Calculated properties

formula	space group	system	theory	remark	result	observed
Ba2HgI6	P2_1/c, monoclinic	-	r2SCAN, of the electrons alone, at long wavelengths	-	optical anisotropy Δn 0.152; optical refractive index 2.142	-
413 MAX phase AlTi4N3	-	-	DFT (r2SCAN)	-	total magnetic moment per atom 0.0 μB/atom	-
Sr3Ga2O6	I4/mmm, tetragonal	-	DFT (r2SCAN)	-	κ_ph,a (300 K, r2SCAN BTE) 6.21 W/(m K); lattice thermal conductivity along the b axis at 300 K (BTE, r2SCAN) 6.21 W/(m K); lattice thermal conductivity along the c axis at 300 K (BTE, r2SCAN) 4.49 W/(m K); phonon MFP at 50% of cumulative κ_L at 300 K from the Boltzmann transport equation with r2SCAN 16.9 nm; r2SCAN-BTE orientationally averaged lattice thermal conductivity at 300 K in the isotopically pure limit 5.65 W/(m K); τ_4ph⁻¹/τ_tot⁻¹ for heat-carrying modes (r2SCAN-BTE, T = 300 K) 7.4 %	-
monoclinic AlNbO4	-	-	r2SCAN with the gap of HSE06, with independent particles	-	highest principal refractive index n_max (1550 nm) 2.02	-
Al4SiC4	P63mc	-	AMSET without the carriers' screening of phonons (r2SCAN's bands fitted to HSE06's, with spin-orbit coupling)	-	hole mobility at 900 K (AMSET) 3 cm²/Vs; p-type PF_max (AMSET, 900 K) 12.2 μW/(cm K²); AMSET thermopower at 900 K for 10¹⁹ cm⁻³ hole doping 546 uV/K; figure of merit zT at 900 K and optimal hole doping, using an assumed value of κ_l 0.72; second-best-axis μ_p at 900 K computed with AMSET 5 cm²/Vs; hole POP scattering rate at 900 K (undoped crystal) 216.5 per ps	-
Be2Si2Bi3P	C2, monoclinic	-	r2SCAN+rVV10	-	ΔE_f 0.2 eV per atom	-
In3Sn	C2/m, monoclinic	-	DFT (r2SCAN)	-	degree of current spin polarization (negative when minority-spin dominated) 0.00 %; smallest unscreened plasma frequency for any polarisation direction 8.61 eV; largest principal plasma frequency 9.52 eV; resistivity–MFP product 8.3 10⁻¹⁶ Ω m²; resistivity times electron mean free path along the axis where the product is smallest 7.7 10⁻¹⁶ Ω m²; highest ρλ among the transport axes 9.5 10⁻¹⁶ Ω m²	-
CaZn5	P6/mmm, hexagonal	-	DFT (r2SCAN)	-	density 5.97 g/cc; energy relative to the most stable decomposition products -20 meV per atom; cohesive energy E_c 1.83 eV per atom; DOS(E_F) 0.31 per eV per atom	-
defect chalcopyrite ZnGa2S4	-	-	hybrid DFT (HSE06)	-	N_v*K* (electrons, HSE06) 1; smallest principal electron effective mass (HSE06) 0.24 m0; m_e* (HSE06, heaviest direction) 0.29 m0; HSE06 minimum direct CB1–CB2 splitting near the CBM 0.69 eV; assured electron Fermi-surface complexity factor N_v*K* at the HSE06 level 1; assured conduction-band density of states effective mass at the HSE06 level 0.25 m0	-
SrGa2O4	P2_1/c, monoclinic	-	hybrid DFT (HSE06)	-	computed E_g^dir 4.92 eV; density 4.77 g/cc; energy relative to the most stable decomposition products -12 meV per atom	-
Cs2HgAsBr6	Fm-3m, cubic	-	r2SCAN+rVV10	-	ΔE_f -1.1 eV per atom	-
cristobalite-like BPO4	-	-	hybrid DFT (HSE06)	without LO-TO splitting	top zone-centre optical mode 1154 cm⁻¹	-
BiCuTe2	P3m1, trigonal	temperature: 300	Boltzmann equation in r2SCAN	-	average lattice thermal conductivity at 300 K from the Boltzmann transport equation with r2SCAN 1.18 W/(m K); κ_lat along the lowest-conductivity axis (T = 300 K, r²SCAN) 0.96 W/(m K); ratio of the largest to the smallest principal lattice thermal conductivity at 300 K calculated with r2SCAN 1.36; mean phonon Γ/ω (r2SCAN, 300 K) 5.1 %; proportion of κ_L due to wave-like phonon tunnelling at 300 K (Boltzmann equation, r2SCAN) 7.40 %	-
Li4Hg3Pb	P4/mmm, tetragonal	-	r2SCAN+rVV10	-	total magnetic moment per atom 0.0 μB/atom	-
Au2Ga3	P-3m1, trigonal	-	r2SCAN+rVV10	-	ΔE_f -0.1 eV per atom	-
GdInO3	P63cm	-	Boltzmann equation in r2SCAN	-	mean phonon Γ/ω (r2SCAN, 300 K) 1.9 %	-
Ti3NbIn2N2	P3m1, trigonal	-	DFT (r2SCAN)	-	volume 15 Å³/atom	-
Ga2SiTe	I-42d	-	Boltzmann equation in r2SCAN+rVV10	-	proportion of κ_L due to wave-like phonon tunnelling at 300 K (Boltzmann equation, r2SCAN) 0.83 %; κ_ph anisotropy ratio (max/min, 300 K, r2SCAN-BTE) 1.15; smallest eigenvalue of the κ_L tensor at 300 K (r2SCAN-BTE) 11.10 W/(m K); average phonon linewidth-to-frequency ratio at 300 K from the Boltzmann transport equation with r2SCAN 0.59 %; average lattice thermal conductivity at 300 K from the Boltzmann transport equation with r2SCAN 12.20 W/(m K)	-
CaMoO3	Pnma	-	HSE06, on the structure from r2SCAN+U	-	ε_∞ 6.62	-
K2NaAlP2	Ibam	-	DFT (r2SCAN)	-	density 2.09 g/cc; energy relative to the most stable decomposition products -62 meV per atom; cohesive energy E_c 2.90 eV per atom	K2NaAlP2 (phase not stated): density 2.1 g/cm³ (orthorhombic, X-ray density)
Bi3ScS6	P2_1/m, monoclinic	temperature: 600, bands: hse06, carriers: holes, doping: 19	perturbation theory (r2SCAN)	-	electronic dielectric constant supplied to AMSET 11.6	-
ScB3O6	C2, monoclinic	-	r2SCAN+rVV10	-	total magnetic moment per atom 0.0 μB/atom	-
TlSn4Se8	R-3m, rhombohedral	(0001)-oriented surface	r2SCAN+rVV10	-	E_vac − E_F 4.2 eV	-
ZrVN	P4/nmm	-	DFT (r2SCAN)	-	total magnetic moment per atom 0.0 μB/atom	-
Ta5Ge3B	P6_3/mcm, hexagonal	-	r2SCAN+rVV10	-	total magnetic moment per atom 0.0 μB/atom	-
6H-SrMnO3	P63/mmc	-	Meep, on r2SCAN with the gap of HSE06	-	extinction ratio of the wire-grid polariser at a wavelength of 248 nm 32.0 dB; transmittance of the wire-grid polariser at a wavelength of 248 nm 44 %	-
BiCuO2	P2_1/m, monoclinic	-	vdW-DF3-opt2	-	ΔE_f -1.0 eV per atom	-
SrCaAl2Si2N6	P1	-	DFT (r2SCAN)	-	bulk modulus B 175 GPa	-
GaAlSb2	I-42d, tetragonal	-	perturbation theory (r2SCAN)	-	electronic dielectric constant supplied to AMSET 12.2	-
LuSnSbO6	P312	-	r2SCAN, from the elastic constants	-	compressional wave speed in the polycrystal 6.09 km s⁻¹; transverse elastic wave velocity v_t of the polycrystalline material 3.35 km s⁻¹; Debye temperature θ_D calculated from elastic constants 473 K	-
GeO	P2_12_12_1, orthorhombic	-	Boltzmann equation in the hybrid HSE06	-	coherence (tunnelling) conductivity normalised to total κ_L at 300 K (HSE06 + BTE) 8.87 %; HSE06 anisotropy ratio (max/min) of the lattice thermal conductivity at 300 K 1.07; HSE06 lattice thermal conductivity along the least conductive direction at 300 K 2.67 W/(m K); average frequency-normalised phonon broadening at 300 K at the HSE06 level 2.7 %; direction-averaged lattice thermal conductivity κ_lat at 300 K from the HSE06 phonon BTE 2.75 W/(m K)	-
Zn2SiSe4	I-4, tetragonal	(1 0 0)-oriented surface	r2SCAN+rVV10	-	ionisation energy 5.6 eV	-